DFT results

beryllium oxide [Pm-3n], V<sub>O</sub><sup>0</sup>, supercell of 48 atoms, under oxygen-rich conditions by hybrid DFT (HSE06) => E<sub>f</sub> 7.17 eV
triclinic silver dimolybdate, Mn<sub>Ag</sub> (5-fold site), 1-in-8 replacement by DFT (r2SCAN) => a-axis lattice constant 6.011 Å, length of lattice vector b 7.484 Å, cell length c 7.551 Å, average of the 5 shortest interatomic distances from the doping site 2.112 Å, change in average atomic volume -0.332 %
(110)-oriented Ti<sub>4</sub>IrCu surface [P4/mmm], t<sub>film</sub> = 8.5 Å by hybrid DFT (HSE06) => electron work function 4.09 eV
TaNb3W4 [Pmmm], Mo substituting for W (next to 8 Nb), 25% Mo by vdW-DF-cx => near-Fermi-level density of states (DOS, window half-width ≈ 0.4 eV) 0.714 states/eV per atom
(010)-oriented Ca<sub>3</sub>Sc<sub>2</sub>HfAs<sub>6</sub> surface [C2/m], t<sub>film</sub> = 17.7 Å by DFT-LDA (remark: doubtful: it includes the strain energy of another functional's geometry) => surface energy σ 1.08 J/m²
WTi<sub>5</sub>C<sub>4</sub>Si<sub>2</sub> [P3m1], Ge<sub>Si</sub> (next to 6 Ti), 1-in-8 replacement by DFT (PBEsol) => near-Fermi-level density of states (DOS, window half-width ≈ 0.4 eV) 0.307 states/eV per atom
CaLaFe<sub>2</sub>O<sub>6</sub> [Pmn2<sub>1</sub>], Y<sub>La</sub>, 1-in-4 replacement by PBEsol+DMFT => maximum PM-phase persistent d-shell moment 4.190 Bohr magnetons, maximum short-time (τ = 0) d-shell moment 4.291 Bohr magnetons
(100)-oriented TiAgAl<sub>2</sub> surface [I-4m2], t<sub>film</sub> = 9.7 Å by r2SCAN+SOC => surface energy σ 1.73 J/m²
Ga<sub>4</sub>Al<sub>2</sub>PAs<sub>5</sub> [R3], Se<sub>As</sub> (site 2 of 3), 1-in-20 replacement by r2SCAN+D4 => substitutional energy 0.61 eV
Nb<sub>2</sub>AlC MAX phase [P6<sub>3</sub>/mmc], La<sub>Nb</sub>, 1-in-16 replacement by r2SCAN+D3(BJ)+SOC => near-Fermi-level density of states (DOS, window half-width ≈ 0.4 eV) 0.362 states/eV per atom
Co4In3Sn4Pb [Amm2] by DFT (r2SCAN) => formation energy per atom 0.13 eV/atom
Hf2ZrS4Se2 [C2], sheet, 1 layer by HSEsol => electron affinity (EA) 5.03 eV
HfNbRh6 [P-6m2], Au substituting for Rh (site 2 of 2), 1 in 18 by DFT (r2SCAN) => near-Fermi-level density of states (DOS, window half-width ≈ 0.4 eV) 0.779 states/eV per atom
Au3Al2 [Pnma], Ag substituting for Au (next to 6 Al and 4 Au), 1 in 24 by DFT (r2SCAN) => a-axis lattice constant 12.18 Å, length of lattice vector b 3.627 Å, cell length c 8.010 Å, average of the 10 shortest interatomic distances from the doping site 2.793 Å, change in average atomic volume 0.040 %
(10-10)-oriented MnPdS<sub>2</sub> surface [R-3m], t<sub>film</sub> = 3.6 Å by hybrid DFT (HSE06) => near-Fermi-level density of states (DOS, window half-width ≈ 0.2 eV) 0.230 states/eV per atom, degree of spin polarisation around E<sub>F</sub> 60.59 %, maximum site-projected spin moment 3.426 Bohr magnetons
Pb<sub>2</sub>GeBr<sub>6</sub> [P-31m], Sn<sub>Pb</sub>, 1-in-6 replacement by r2SCAN+rVV10 => substitutional energy 0.71 eV
(010)-oriented La<sub>3</sub>Co<sub>2</sub>Ge<sub>4</sub> surface [C2/m], t<sub>film</sub> = 8.3 Å by DFT (r2SCAN) => electron work function 3.37 eV
Sr<sub>3</sub>Mg<sub>4</sub>Y [P4/mmm] by SCAN+rVV10 => near-Fermi-level density of states (DOS, window half-width ≈ 0.4 eV) 0.866 states/eV per atom
Hf<sub>3</sub>Au<sub>2</sub>Al [Fd-3m], Au<sub>Al</sub><sup>0</sup>, 24-atom simulation cell, with respect to the elemental phases by DFT (r2SCAN) => E<sub>f</sub> 0.94 eV
PbCd<sub>3</sub>Se<sub>2</sub>S<sub>2</sub> [Cm] by DFT (r2SCAN) => bulk modulus 37 GPa
Zr<sub>3</sub>Se, (110) thin film, about 8 Å thick, with hafnium in place of the outermost zirconium by DFT (PBEsol) => computed band-gap energy 0.00 eV
PbSn<sub>3</sub>S<sub>4</sub> [Pm] by r2SCAN+rVV10 => directionally averaged hole effective mass (harmonic mean) 0.188 m_e
AgVF<sub>6</sub> [R-3], v<sub>F</sub><sup>0</sup>, periodic cell with 32 atoms by hybrid DFT (HSE06) => computed ε(lowest unoccupied) − ε(highest occupied) 1.704 eV, cell spin magnetic moment 1 Bohr magnetons, maximum site-projected spin moment 0.808 Bohr magnetons
Ba2CN2BrI [Cm], neutral N-on-Br antisite, 28-atom cell by DFT (PBEsol) (remark: doubtful: it relaxed to a cell whose proportions differ from the given one's by over 8%) => computed largest energy gap near the Fermi level 1.798 eV, computed ε(lowest unoccupied) − ε(highest occupied) 0.898 eV